Simulation summary

PBEsol predicts that a (100)-cut slab of ZrTiSi₂ (approximately 7 Å thick, indexed in the unit cell of the ordered structure) (remark: doubtful: the average over energy may be far from the value at the Fermi level itself, and can even change the other way) has an electronic density of states near the Fermi level (within about 0.2 eV) of 0.594 states/eV per atom. PBE+D3(BJ) gives a two-dimensional crystal of 1T-HfSe₂ (P3̄m1) (1L) an EA of 5.0 eV.